Computed values

Calculations on ScNbNi2Sn2 [R3m] with r²SCAN yield a volumetric mass density of 7.48 g/cm^3, an energy relative to competing phases of -105 meV/atom and an E_coh of 4.96 eV per atom. Calculations on Fe13Sn2 [P-1] with r²SCAN yield a volumetric mass density of 8.29 g/cm^3, an energy relative to competing phases of 48 meV/atom, an E_coh of 4.43 eV per atom and a density of states at the Fermi level of 0.53 per eV per atom. With r²SCAN, we obtain for Ni8AlSi2 [R-3c] a volumetric mass density of 7.73 g/cm^3, an energy relative to competing phases of 51 meV/atom, an E_coh of 4.97 eV per atom and a density of states at the Fermi level of 0.64 per eV per atom. Calculations on La3Re2O10 [C2/m] with r²SCAN yield a volumetric mass density of 7.88 g/cm^3, an energy relative to competing phases of -27 meV/atom and an E_coh of 6.51 eV per atom. Calculations on ZrTe4 [P4/mcc] with r²SCAN yield a volumetric mass density of 6.12 g/cm^3, an energy relative to competing phases of 24 meV/atom, an E_coh of 3.61 eV per atom and a density of states at the Fermi level of 0.19 per eV per atom. Calculations on Mg2CdZnS4 [Pmn21] with r²SCAN+rVV10 yield a volumetric mass density of 3.31 g/cm^3, an energy relative to competing phases of 31 meV/atom and an E_coh of 3.62 eV per atom. With r²SCAN, we obtain for Ag3P11 [Cm] a volumetric mass density of 3.84 g/cm^3, an energy relative to competing phases of -6 meV/atom and an E_coh of 3.33 eV per atom. When it is measured, the density is 3.88 g/cm³ (monoclinic, X-ray density, X-ray diffraction). Calculations on Li2ZnMnF6 [R-3] with r²SCAN yield a volumetric mass density of 3.71 g/cm^3, an energy relative to competing phases of 23 meV/atom and an E_coh of 4.20 eV per atom.